Calculated properties

ThSi2-type YSi2, dilute Sr solute; DFT-r2SCAN (remark: it replaces Y; with a chemical potential of -1.93 eV for the replaced atom); enthalpy of solution from the pure element: -1.16 eV
c-In2O3, Ca substitutional on In, position 24d, fractional coordinates 0.28, 0, 0.25, growth limit with the lowest E_form for this defect; r2SCAN with HSE06 band edges (remark: further charges may be stable); midgap formation energy: 1.64 eV